First-principles data

TiMoS4 (#160); rVV10; volume: 18.9 Å³/atom